First-principles data

When a C atom (in C9H24N3Zr; bonded to 2 H, N and C; one of 3 alike) of the adsorbed product of the step O-H* + Zr(NEtMe)4 → O-Zr(NEtMe)3* + HNEtMe on (0001) face of hexagonal-phase La2O3 after hydroxylation, with OH at an areal density of 10.0 nm⁻² (coverage 0.83 per nm²) is calculated with r2SCAN ΔSCF on r2SCAN+rVV10 geometries (remark: not checked against measurements; one of several forms of this termination; the surface is metastable, as it has a lower form; the product may have lower forms; a little less sure, as it converged slowly), the shift in C 1s binding energy relative to C bonded to 2 H, N and C in gas-phase Zr(NEtMe)4 (TEMAZ) is -1.35 eV and the final-state (screening) part of the C 1s shift (relative to C bonded to 2 H, N and C in gaseous Zr(NEtMe)4) is -0.94 eV.

When a C atom (bonded to H and 2 C, and to 2 W of the surface; C-C 1.46 to 1.47 Å, C-surface W 2.43 to 2.45 Å; one of 2 alike) of intact adsorbed PhSH on bare W(110) (coverage 0.88 per nm²) is calculated with PBEsol ΔSCF on r2SCAN+rVV10 geometries (remark: not checked against measurements; at best metastable, as a reacted form is lower), the core-level C 1s binding-energy shift (relative to C bonded to H and 2 C in gaseous PhSH, which has several such atoms, after adding the adsorbate-free surface's work function) is -0.58 eV.